DFT results

| Formula | Space group | Case | Method | Remark | Result |
|---|---|---|---|---|---|
| amorphous In-Ga-O with In:Ga = 1:2 | - | O atom (bonded to 3 In and 1 Ga; 2.73 Å from the defect) at an O vacancy holding one H (charge +1; as H on metal; the missing O was bonded to 1 In and 2 Ga; nearest metals Ga at 1.7 Å, In at 2.0 Å, Ga at 2.6 Å, Ga at 3.3 Å and In at 3.4 Å) | LAK on r2SCAN geometries | such values missed their lab check; a learned potential made the glass | quadrupole coupling C_Q of ¹⁷O -3.03 MHz |
| beta-Ga2O3 | - | F_O-Ti_Ga pair, charge +1, spin 1/2, on the O site with 3 Ga at a mean 1.91 Å and the Ga site with 6 O at a mean 2.00 Å, about C1 symmetry, nucleus: Ga with 4 O at 1.83 to 1.86 Å, 3.34 Å from the atom with the most spin | PBEsol on HSE06 geometries | - | net spin on the atom (in its Voronoi cell) 0.002 electrons |
| β-Si3N4(0001) slab with 6.0 NH2 and 6.0 NH surface sites per nm² | - | reaction N-H* + GeMe4 → N-GeMe3* + CH4 (first ligand exchange), 1.50 nm² supercell | HSE06-D3(BJ)//r2SCAN+rVV10 | - | lowest unoccupied level of the slab (after the step, with any gaseous product gone, relative to vacuum) -0.74 eV |
| RuSi | Pm-3m | Ir diffusion by exchange with a vacancy, on the Ru sublattice, in a pair with one Ru vacancy | PBEsol on r2SCAN geometries | not checked against measurements | solute-vacancy binding energy (positive if they attract) 0.22 eV |
| wurtzite ZnO | - | Ag_Zn-V_O pair, total magnetic moment 1 μB for q = +2 and 0 μB for q = +1 | DFT-r2SCAN | one charge would lose its carrier to a band; from an extrapolated curve; such values missed their lab check | relaxation energy (charge +2, from the geometry of charge +1) 0.52 eV |
| an α-In2Se3-type monolayer of Ga2Te3 | - | relaxed from a polar start, fourfold metal below and sixfold above | r2SCAN+rVV10 | not checked against measurements; the polar form is unstable; another form is lower than the polar one | shortest Ga-Te distance (Ga with 4 neighbors) 2.55 Å; longest Ga-Te distance (Ga with 4 neighbors) 2.67 Å; shortest Ga-Te distance (Ga with 6 neighbors) 2.74 Å; longest Ga-Te distance (Ga with 6 neighbors) 2.92 Å |
| a free-standing (001) film of 6 cation layers cut from polar orthorhombic (Pca21) Hf0.5Zr0.5O2 | - | polar axis c, Hf and Zr in alternate planes, 1×2 cell, with 2 × (OH⁻ added on the positive face and H⁺ added on the negative face), doped with 1 Ta for Hf and 1 N for O per 53 Å² cell, dopants in the outermost cation layer at the polarization's negative face | r2SCAN+rVV10 | not checked against measurements | mean effective coordination number of Ta 5.3; mean bond length of Ta 1.976 Å; mean Bader charge of Ta 2.89 e; mean number of cations bound to NH2 2; mean bond length of NH2 2.39 Å; mean Bader charge of NH2 -0.65 e |
| the gas-phase ligand exchange PtH(CH3)2Cp + SiH4 → PtH2(CH3)Cp + SiH3CH3 | - | - | r2SCAN-D4//ωB97X-D3(BJ) | not checked against measurements | activation enthalpy at 298 K (from separated reactants, singlet path) 164.3 kJ/mol |
| the aqueous oxidation of the Ge-Ge bond of Ge(OGeH3)(GeH3)2-GeH3 (a cluster model of germanium under its native oxide) by HO2⁻ | - | 3 further explicit waters, etchant at 1 mol/L, multistep oxidation | r2SCAN-D4/SMD//B3LYP-D4 | this method missed its lab check; the change with temperature is unreliable; ωB97M-V's barriers for Ge and SiGe are far above those from measured etch rates | log10 of the Eyring rate per bond in s⁻¹ (80 °C, 1 mol/L of etchant) 6.4 |
| one N atom on free-standing graphene with a divacancy rebuilt as three pentagons and three heptagons | - | - | HSE06-D3(BJ) on r2SCAN+rVV10 geometries | r2SCAN+rVV10 missed the one such barrier measured; bonds of the sheet break open; only between two bound sites, not for getting free; leaving the opening costs more; partly strain, at r2SCAN+rVV10's lattice constant | barrier to pass through the sheet from where it lands 0.07 eV |
| Al(C2H5)F2 adsorbed on Al/Ru-terminated RuAl(110) | - | - | detailed balance with unit sticking on RPBE//rev-vdW-DF2 | the same calculation in rev-vdW-DF2 missed its lab check on binding energies | log10 of the desorption rate constant in s⁻¹ (200 °C) 11.5; log10 of the desorption rate constant in s⁻¹ (300 °C) 12.7; log10 of the desorption rate constant in s⁻¹ (400 °C) 13.5 |
| nonpolar orthorhombic Pbcn HfO2 co-doped with 3.12% Y on the cation sublattice and 1.56% H on the anion sublattice | - | fully relaxed, single Hf31YO63H SQS | DFT-r2SCAN | not checked against measurements | energy relative to the polar Pca21 phase 31.4 meV per formula unit |
| Ca/Nb-codoped ZrO2 in the antipolar Pbca phase, 3.12 cation% Ca and 6.25 cation% Nb | - | fully relaxed, single Zr29Nb2CaO64 SQS | DFT (LDA) | not checked against measurements | shortest edge of the pseudocubic cell 4.982 Å; middle edge of the pseudocubic cell 5.030 Å; longest edge of the pseudocubic cell 5.208 Å |
| AlGa7As8 | F-43m | K_Ga defect, ordered alloy, 24g site, 4 As neighbours at a mean 2.46 Å | r2SCAN with HSE06 band edges | - | zero phonon line (hole capture at charge -2) 0.87 eV |
| rutile-type SnO2(110) with an adsorbed coverage of 1.6 H per nm² on the initially bare surface | - | reaction 1/2 H2(g) → H(surface), 1.29 nm² surface cell | HSE06//r2SCAN+rVV10 | not checked against measurements; electrons probably enter the slab's conduction band, so it's sensitive to the cell and method; sensitive to the slab's thickness | mean reaction energy (from zero up to this coverage) -0.99 eV |
| dissociation of adsorbed N2H4 into 2 adsorbed NH2 on Mo(110) at an acac precoverage of 2.3 nm⁻² | - | 1.75 nm² cell, acac: acetylacetonate | rev-vdW-DF2 | not checked against measurements; the layer rearranges into a lower form than its reference; the layer has a lower arrangement that the search missed | reaction energy (each species adsorbed separately) -2.30 eV |
| monoclinic ZrO2 | - | N_O-Y_Zr pair, charge +1, at a 3-fold site of O, C1 symmetry, atom: the defect's N, with 1 O, 2 Zr and 1 Y as neighbours | DFT-r2SCAN | - | single-atom (Einstein) wavenumber (stiffest axis, with all other atoms held) 760 cm-1; single-atom (Einstein) wavenumber (middle axis, with all other atoms held) 566 cm-1; single-atom (Einstein) wavenumber (softest axis, with all other atoms held) 328 cm-1 |
| monoclinic HfO2 | - | Sc_Hf-V_O pair, charge 0, spin 1/2, on the O site with 3 Hf at a mean 2.08 Å, about C1 symmetry, nucleus: Hf with 6 O at 2.03 to 2.22 Å, with the most spin | DD-PBE0 on HSE06 geometries | hardly checked against measurements for such a metal; the orbital term is left out, and may be large; the isotropic part lacks core polarization | isotropic ¹⁷⁷Hf hyperfine coupling a 175 MHz; axial ¹⁷⁷Hf hyperfine coupling b (A∥ = a + 2b) 13.6 MHz |
| hexagonal SiC (4H, P6₃mc) containing 7.6×10²⁰ Cd atoms/cm³ in place of 1.56% of the C atoms | - | uncharged dopants in a regular array, each on a hexagonal site next to 4 silicon atoms, r2SCAN lattice as before doping, 3m symmetry at the dopant, SOC ignored | TASK on r2SCAN geometries | not checked against measurements | calculated mean energy of the majority-spin impurity band in the gap (above the valence band edge) 1.75 eV; calculated bottom of the majority-spin impurity band in the gap (above the valence band edge) 1.52 eV; calculated top of the majority-spin impurity band in the gap (above the valence band edge) 2.04 eV; filling of the majority-spin impurity band in the gap 100 %; share on Cd of the majority-spin impurity band in the gap 30 %; share on Cd's neighbors of the majority-spin impurity band in the gap 27 % |
| wurtzite AlN | P63mc | W_Al defect, charge 0, spin 3/2, about Cs symmetry, nucleus: Al with 4 N at 1.87 to 1.90 Å, 3.1 Å from the atom with the most spin, mean of 2 alike | DFT-HSE06 | the ground state is unsure; the isotropic part lacks core polarization | isotropic ²⁷Al hyperfine coupling a 8.27 MHz; axial ²⁷Al hyperfine coupling b (A∥ = a + 2b) 0.74 MHz |
| amorphous In-Zn-O with In:Zn = 1:3 | - | Zn atom (bonded to 5 O; 2.50 Å from the defect) at interstitial H (charge -1; as a hydroxyl; nearest metals Zn at 2.3 Å, Zn at 2.4 Å, Zn at 2.5 Å, Zn at 2.5 Å and Zn at 2.5 Å) | LAK on r2SCAN geometries | such values missed their lab check; a learned potential made the glass; it may ionize in a larger cell; metals trap two of the electrons, and in HSE06 such forms are almost never as stable as charge +1 | quadrupole coupling C_Q of ⁶⁷Zn 19.6 MHz |
| 4H-SiC (P63mc) with Tl on 2.78% of the Si sites (1.3×10²¹ cm⁻³) | - | periodic array of neutral dopants, site beside 4 C (hexagonal), at the undoped r2SCAN lattice, site symmetry 3m, no spin-orbit coupling | LAK on r2SCAN geometries | not checked against measurements; another form is close in energy, and other methods may prefer it; the valence band edge is ill-defined | calculated mean energy of the majority-spin impurity band in the gap (above the valence band edge) 0.09 eV; calculated bottom of the majority-spin impurity band in the gap (above the valence band edge) -0.06 eV; calculated top of the majority-spin impurity band in the gap (above the valence band edge) 0.27 eV; filling of the majority-spin impurity band in the gap 100 %; share on Tl of the majority-spin impurity band in the gap 14 %; share on Tl's neighbors of the majority-spin impurity band in the gap 33 % |
| amorphous oxide with a metal composition of In:Ga:Zn = 1:1:4 | - | Ga atom (bonded to 4 O; 3.27 Å from the defect) at interstitial H (charge +1; as a hydroxyl; nearest metals Zn at 2.4 Å, Ga at 2.4 Å, Zn at 2.6 Å, In at 2.7 Å and Ga at 3.3 Å) | LAK on r2SCAN geometries | such values missed their lab check; a learned potential made the glass; includes a lasting rearrangement of the glass | quadrupole coupling C_Q of ⁷¹Ga 6.7 MHz |
| amorphous In-Zn-O with In:Zn = 1:5 | - | In atom (bonded to 4 O; to 5 O without the defect; 2.54 Å from the defect) at an O vacancy (charge 0; the missing O was bonded to 2 In and 2 Zn; nearest metals In at 1.2 Å, Zn at 2.0 Å, In at 2.5 Å, Zn at 2.7 Å and Zn at 3.6 Å) | DFT-r2SCAN | not checked against measurements; a learned potential made the glass; with the core hole its sign may differ | initial-state In 1s binding-energy shift (relative to its element's mean in the defect-free film) 0.46 eV; initial-state In 1s binding-energy shift (relative to the same atom without the defect) 0.26 eV |